Computed values

optB86b-vdW on r2SCAN geometries gives La solute in titanium disilicide (TiSi2) (Fddd) (rich limits set by the pure elements or spontaneous vacancies, ignoring other compounds) (remark: the same calculation in r2SCAN missed its lab check; may not be converged with the cell's size; this route is in doubt) an equilibrium activation energy Q for diffusion via Si vacancies in the Ti-rich limit, measured from its lowest-energy site of 1.93 eV and an activation energy for Si-vacancy-mediated diffusion at equilibrium under Si-rich conditions, referenced to the most stable site of 3.09 eV.
harmonic transition-state theory on optB88-vdW//rev-vdW-DF2 gives the reaction Ru(EtCp)(dmpd)* + O* → Ru(dmpd)* + cyclo[C(CH2CH3)(O)CHCHCHCH]* on Ru(0001) precovered with 7.5 O per nm² (1.59 nm² cell, dmpd: 2,4-dimethylpentadienyl) (remark: the same calculation in rev-vdW-DF2 missed its lab check on clean surfaces' barriers; the path may rise further; only an estimate, as no saddle converged; may be too fast, as any rise to the separated fragments isn't counted) a log₁₀(k1/s⁻¹), forward step, per site with θ = 1 for each adsorbed reactant, T = 200 °C of -11.9, a log₁₀(k1/s⁻¹), forward step, per site with θ = 1 for each adsorbed reactant, T = 300 °C of -7.4 and a log₁₀(k1/s⁻¹), forward step, per site with θ = 1 for each adsorbed reactant, T = 400 °C of -4.3.
PBEsol (partly with r2SCAN force constants) + T-matrix and Boltzmann transport gives Ti at the Si position (Ti(Si)) in beta-trisilicon tetranitride (neutral, 1e20 defects/cm³) (remark: the same calculation in r2SCAN missed its lab check; this method makes the pure crystal's conductivity far too high) an average mass-only phonon-defect scattering rate at 2 THz of 0.083 ns⁻¹, an average mass-only phonon-defect scattering rate at 3 THz of 0.56 ns⁻¹, an average mass-only phonon-defect scattering rate at 4 THz of 1.5 ns⁻¹, an average mass-only phonon-defect scattering rate at 6 THz of 14 ns⁻¹, an average mass-only phonon-defect scattering rate at 8 THz of 23 ns⁻¹ and an average mass-only phonon-defect scattering rate at 12 THz of 23 ns⁻¹.
r2SCAN+rVV10//rev-vdW-DF2 predicts that the reaction MoCl4* + SiI3* → MoCl3* + SiClI3* on Si-terminated tetragonal MoSi2(112) (remark: the same calculation in rev-vdW-DF2 missed its lab check; the surface itself rearranges; further bonds break past the saddle) has an ETS − EIS, with the reactants adsorbed separately as the initial state of 0.60 eV.
r2SCAN on r2SCAN+rVV10 geometries predicts that a Si atom (bonded to O and 3 C) of intact adsorbed SiMe3(OMe) on dried amorphous SiO2 surface with strained, exposed Si and a free OH density of 1.4 nm⁻² (coverage 0.69 per nm²) (remark: one small patch, and a learned potential made the glass; the surface is metastable, as it has a lower form) has a ground-state QTAIM charge of Si of 2.87 e, a Si Bader charge (core-hole state, incl. hole charge) of 2.07 e and a Bader electrons gained by the adsorbate upon core-hole creation (overestimates the charge transfer) of 0.09.
r2SCAN+rVV10 predicts that a vacancy of Pt in free-standing monolayer 1T-PtSe2 (remark: an unsure charge correction; such values missed their lab check) has a transition level ε(−1/−2) measured from the VBM of 2.15 eV, a transition level ε(−1/−2) measured down from the CBM of -0.58 eV and an ε(-1/-2) vs. vacuum of -3.80 eV.
r2SCAN-D4//ωB97X-D3(BJ) gives O-atom loss on electron ionization of gaseous CrO2I2 (products: CrOI2⁺ + O + 2 e⁻) (remark: not checked against measurements; the double hybrid and the other functionals disagree; a ground state's spin is unsure) a thermodynamic threshold energy at 0 K of 14.34 eV.
DD-PBE0 predicts that vacant O site in amorphous In–Ga–Zn oxide (In:Ga:Zn = 1:2:1) (171-atom sample no. 5) (remark: a learned potential made the glass; not checked against measurements; corrected for the glass's own relaxation) has an EC − ε(+2/0) with each charge state at its lowest-energy site of 0.71 eV.
r2SCAN predicts that tantalum(III) nitride (TaN) (P-6m2) (WC-type structure, in compression along [2-1-10], other stresses relaxed) has a transverse strain along [0001] at 12% compressive strain of 2.0 %, a transverse strain along [0001] at 14% compressive strain of 2.4 %, a transverse strain along [0001] at 16% compressive strain of 2.9 %, a transverse strain along [0001] at 18% compressive strain of 3.3 % and a transverse strain along [0001] at 20% compressive strain of 3.9 %.
HSE06 on r2SCAN geometries gives an O atom (bonded to 1 In, 1 Ga and 2 Zn; to 1 In, 1 Ga and 1 Zn without the defect; 3.53 Å from the defect) at interstitial H (charge -1; as a hydroxyl; nearest metals Zn at 2.5 Å, Ga at 2.8 Å, In at 2.9 Å, Zn at 3.0 Å and Ga at 3.1 Å) in a-InGaZnO4 obtained at a quenching rate of 270 K ps⁻¹ (remark: such values missed their lab check; a learned potential made the glass; metals trap two of the electrons, and in HSE06 such forms are almost never as stable as charge +1; includes a lasting rearrangement of the glass) a ¹⁷O QCC (C_Q) of 3.36 MHz.
harmonic transition-state theory on RPBE//rev-vdW-DF2 predicts that the decomposition of surface-bound CoH(PF3)2 to surface-bound Co(PF3)2 and hydrogen adatom on Co(0001) has a log10(k1/s⁻¹), forward step, T = 200 °C of 7.8, a log10(k1/s⁻¹), forward step, T = 300 °C of 8.8 and a log10(k1/s⁻¹), forward step, T = 400 °C of 9.5.
r2SCAN+rVV10 gives the 180° ferroelectric domain wall on (100) in tetragonal PbTi0.917Zr0.083O3 (one random arrangement of 180 sites) a monodomain lattice parameter a of 3.899 Å and a c-axis length of the single-domain crystal of 4.195 Å.